DFT results

Crystal  Symmetry  Functional  Result
Li2CuHgF8  C2/m  r2SCAN  m*_DOS (electrons) 14 m₀; conduction band effective density of states Nc at 300 K 1.3e+21 cm^-3; ΔE to next CB (same spin) 0.04 eV; effective mass (holes) 2.2 m₀; density-of-states mass md* for holes 4.9 m₀; valence band effective density of states Nv at 300 K 2.7e+20 cm^-3
TiNbCAs  P63mc  r2SCAN  closest Ti–C contact distance 2.18 Å; closest Nb–C contact distance 2.24 Å; closest Ti–As contact distance 2.62 Å